- rhombohedral V5W2 (R-3m): PBEsol calculated bandgap 0.00 eV